| compound | space group | system | method | density of states N(E) averaged over approximately E_F ± 0.4 eV [states/eV per atom] |
|---|---|---|---|---|
| Zr5Pb3As | P63/mcm | neutral Zr vacancy (8-fold site), 36-atom cell | r²SCAN+rVV10 | 0.548 |
| AlB2-type yttrium diboride | - | yttrium-site titanium (Ti_{Y}), on 1 of 8 sublattice sites | HSE06 | 0.241 |